First-principles data

Within r2SCAN+rVV10 with HSE06 band edges, Ni on Sb's site in Sb2Te2S in R-3m (in the growth that favours it most) (remark: further charges may be stable) is found to have a formation energy with Fermi level in mid gap of 0.67 eV.
RbLi6(BO3)2F(010) surface in No. 62 (outermost layer Li, subsurface O, from the bulk band edges) was studied in DFT-r2SCAN, where its electron affinity equals 0.09 eV.
Within DFT-r2SCAN, the (10-11) surface of Co-Al compound Co2Al5 in No. 194 (outermost layer Al, subsurface Al and 2 Co) is found to have a work function of 4.28 eV.
Within r2SCAN with HSE06 band edges, a silicon substitutional on arsenic in orthorhombic zinc monoarsenide (in the growth regime where the defect forms most readily) is found to have a formation energy with Fermi level at valence band top (charge 0) of 1.43 eV and a formation energy with Fermi level at valence band top (charge -1) of 1.43 eV.